Calculated properties

1. CsK2Np3S8 [No. 7]: r2SCAN+rVV10 n-type DOS effective mass 3.7 m_e, NC (300 K) 1.8e+20 cm⁻³, energy separation to the next conduction band of the same spin 0.00 eV, energy offset to the CBM of the other spin channel 1.03 eV, effective mass of holes 5.5 m_e, density-of-states mass md* for holes 2.4 m_e
2. La5Ru3In2 [No. 199]: r2SCAN meta-GGA EFG tensor eigenvalue Vzz for Ru -15.3 ×10²¹ V/m², (Vxx − Vyy)/Vzz at the Ru site 0.69, magnitude of CQ(Ru) 170 MHz, highest nuclear quadrupole resonance frequency of ruthenium 47.3 MHz, EFG tensor eigenvalue Vzz for In 10.8 ×10²¹ V/m², (Vxx − Vyy)/Vzz at the In site 0.00
3. Na7O2BrCl2 [No. 139]: r2SCAN meta-GGA convex hull distance ΔE_hull 11 meV/atom, cohesive energy per atom 3.10 eV atom⁻¹, ρ_calc 2.46 g/cm^3
4. KGdMnTe3 [Cmcm]: r2SCAN+rVV10 effective mass of holes in the b direction 0.82 m_e, hole effective mass along the a axis 1.7 m_e, mh* (∥ c) 3.8 m_e
5. Sr3Ga3Ge2SbO14 [No. 150]: r2SCAN meta-GGA band gap pressure coefficient 54.9 meV/GPa, theoretical ∂Eg/∂(ln V) -5.81 eV, theoretical hydrostatic deformation potential of the lowest direct gap (dE/d ln V) -5.34 eV, hydrostatic bulk modulus 106 GPa
6. Ti3Si [No. 139]: r2SCAN meta-GGA avg. Bader vol. (Ti) 13.2 Å³, avg. Bader vol. (Si) 23.0 Å³
7. Na3CmCl6 [No. 146]: HSE06 hybrid DFT theoretical bandgap energy 6.23 eV
8. SrNi3(CO3)4 [No. 155]: r2SCAN+U CBM effective mass 8.20 m_e
9. La2GeI2 [No. 166]: r2SCAN+rVV10 shifted to the HSE06 gap ordinary refractive index at 589 nm 2.55, c-axis refractive index at 589 nm 3.05
10. KNd(NH2)4 [No. 15]: r2SCAN meta-GGA electron effective mass along the b axis 0.46 m_e, effective electron mass at 4° to the a direction 0.50 m_e, electron effective mass me* at 4° from the (001) normal 0.52 m_e
11. EuCdBi2 [No. 139]: r2SCAN+rVV10 DOS at the Fermi level (SOC included) 0.38 per eV per atom
12. Ti2Co2PdAl5 [P4/mbm]: r2SCAN meta-GGA free-carrier plasma energy without interband screening 3.05 eV, minimum unscreened plasma energy over polarizations 2.98 eV, lowest plasmon energy ħω_pl 17.06 eV, −ε1/ε2 at 633 nm 0.11, solar absorptance of an opaque sample 42 %, visible light transmittance of a 10 nm film 25 %